## Ba₄Ag₃ (space group R3̄m)
r2SCAN meta-GGA results
DOS at E_F: 0.90 per eV per atom

## Y₃Ag₄Ga₄ (space group Immm)
r2SCAN meta-GGA results
DOS at E_F: 0.44 per eV per atom